Simulation summary

According to r2SCAN, Ta3La2NaO11 [Pn-3, No. 201] has a mass density of 7.61 g/cm³, an E_compound − E_competing phases of 104 meV/atom and a cohesive energy (E_coh) of 7.00 eV per atom.
At the r2SCAN level, KFeCrV2O9H [P21/m, No. 11] shows a mass density of 3.42 g/cm³ and a cohesive energy (E_coh) of 5.31 eV per atom.
According to HSEsol, SnLi4Te4 [Pnma, No. 62] has a calculated bandgap of 1.47 eV.
At the r2SCAN+rVV10 level, AlV2As3 [C2, No. 5] shows a magnetization M of 0.00 μB/atom.
According to r2SCAN+rVV10, Ru3P4 [Pm, No. 6] has a mass density of 7.19 g/cm³, an E_compound − E_competing phases of 54 meV/atom, a cohesive energy (E_coh) of 5.51 eV per atom and a N(EF) of 0.29 per eV per atom.
At the r2SCAN+rVV10 level, HfMo2O5 [C2/c] (remark: the magnetic order is undecided) shows a magnetization M of 0.04 μB/atom.
According to r2SCAN+U, Ni2Cu2O5 [P2/c, No. 13] has a magnetization M of 0.00 μB/atom.
According to r2SCAN, the (112) NiMgAs surface [Pnma, No. 62] (ISPIN = 1) has a vacuum work function of 4.17 eV.
At the r2SCAN level, GaFe3O6 [Pna21, No. 33] shows a bulk modulus B0 of 188 GPa.
At the LDA level, Co5Ni2In11 [P1] (remark: the magnetic order is undecided) shows a magnetization M of 0.00 μB/atom.
At the r2SCAN+DMFT on the frontier bands at 600 K level, CaTi2O4 [Cmcm] shows a single-axis instantaneous local moment (frontier-band DMFT) of 0.98 μB.
At the r2SCAN+rVV10 level, Al3Li4H3 [R-3m, No. 166] (ISPIN = 1) shows a heat of formation of -0.27 eV per atom.
According to r2SCAN+U, CrFe3O6 [Ia-3, No. 206] has a magnetisation with non-collinear order allowed of 0.00 T and a ΔE = E(FM) − E(lowest order, noncollinear included) of 100 meV per magnetic atom.
According to r2SCAN, Co9Si [R-3m] has an average volume per atom of 10.9 Å^3/atom.
At the r2SCAN level, Os2Na3Sb5 [Pc, No. 7] (ISPIN = 1) shows a heat of formation of 0.02 eV per atom.
According to r2SCAN+rVV10, C4P2F12 [P-1, No. 2] has a heat of formation of -1.54 eV per atom.